| compound | symmetry | case | functional | volume [A^3/atom] |
|---|---|---|---|---|
| Na2H2OTe | Pm | -2% uniaxial strain along [010] | MACE-MPA-0 (machine-learned potential) | 18 |
| PtNiSi2 | Pmn21 | -1% uniaxial strain along [010] | SevenNet-0 (machine-learned potential) | 14 |